DFT results

| formula | symmetry | system | functional | remark | result |
|---|---|---|---|---|---|
| Tl3ClBr2(100) slab | Immm | 11.5 Å slab | DFT (r2SCAN) | - | surface energy σ 0.2 J/m2 |
| Co2PtAl3 | - | (110)-oriented slab, ≈8-Å-thick layer with the outermost Al substituted by Si, indices in the ordered crystal's lattice basis | hybrid DFT (HSE06) | - | magnetic moment 0.4 μ_B/atom |
| Cu2CdSnS2Se2 | Fmm2 | Cl_Se center, 1 out of 8 | hybrid DFT (HSE06) | doubtful: it includes the strain energy of another functional's geometry | substitution energy 1.0 eV |
| Ba2Ga3Sn5 | C222 | - | HSEsol | - | electronic density of states near the Fermi level (within about 0.4 eV) 0.342 states/eV per atom |
| WTi2O6 | P-31m | - | DFT-PBEsol | - | formation energy -2.7 eV atom⁻¹ |
| ZrSc3N4 | Pm-3m | - | DFT (r2SCAN) | - | electronic density of states near the Fermi level (within about 0.4 eV) 0.145 states/eV per atom |
| Sr2Cu3Al6 | P-62m | - | v2-sregTM | - | calculated energy band gap 0.0 eV |
| ScCoPtGa | F-43m | (110) surface, 8.7 Å film | DFT-PBEsol | - | WF 4.1 eV |
| Cd4HfSnO8 | P2/m | neutral V_Cd center (site 2 of 2), 28-atom simulation cell, with respect to the elemental phases | DFT (r2SCAN) | - | energy of formation 5.3 eV |
| Ca2Ta2O7 | Fd-3m | Pt substituting for Ta, 1 in 8 | DFT (r2SCAN) | - | substitution energy 9.9 eV |
| Ti4CO5(100) slab | C2/m | 12.2 Å slab | hybrid DFT (HSE06) | - | calculated energy band gap 0.0 eV |
| BaRhPtIn2 | P4/nmm | (100) surface, 4.6 Å film | HISS+SOC | doubtful: it includes the strain energy of another functional's geometry | surface energy σ 0.8 J/m2 |
| ScAg8 | I4/mmm | neutral Sc_i center, 27-atom simulation cell | DFT (r2SCAN) | - | maximum host-atom displacement 2.883 Å |
| ordered Sr0.5Ca0.5UO4 | P2/m | neutral V_U center (site 1 of 2), 24-atom simulation cell, with respect to the elemental phases | optPBE-vdW | doubtful: it includes the strain energy of another functional's geometry | energy of formation 19.2 eV |
| Sr2Zr3O8 | C2/m | Hf substituting for Zr (site 2 of 2), 1 in 6 | DFT-PBEsol | - | substitution energy -0.1 eV |
| L12 PtNi3(111) slab | - | 4.2 Å slab | HSEsol | doubtful: it includes the strain energy of another functional's geometry | surface energy σ 1.6 J/m2 |
| Ni2CuSb(110) slab | Fm-3m | 6.3 Å slab | DFT-PBEsol | - | surface energy σ 1.2 J/m2 |
| B19 MoRh | - | - | DFT (r2SCAN) | - | formation energy -0.2 eV atom⁻¹ |
| K2NaUCl6 | Fm-3m | - | PBEsol+U | - | largest local spin magnetic moment μ_spin 2.953 Bohr magnetons |
| LaScAgGa | F-43m | (110) surface, 7.6 Å film | r2SCAN+SOC | - | electronic density of states near the Fermi level (within about 0.2 eV) 0.898 states/eV per atom |
| SrCa2Al | P4/mmm | neutral V_Al center, 32-atom simulation cell, with respect to the elemental phases | DFT-PBEsol | - | energy of formation 0.6 eV |
| LaCrS3(001) slab | Pnma | 19.4 Å slab | SevenNet-l3i5 (machine-learned potential) | - | surface energy σ 0.7 J/m2 |
| In2Ga3AlSb6 | P-4m2 | Si_Sb center (site 1 of 3), 1 out of 12 | hybrid DFT (HSE06) | - | calculated largest Eg near the Fermi energy 0.630 eV; calculated occupied-unoccupied gap 0.000 eV |
| dihafnium silicide (Hf2Si) | I4/mcm | Sn_Si center, 1 out of 8 | DFT-PBEsol | - | substitution energy 1.6 eV |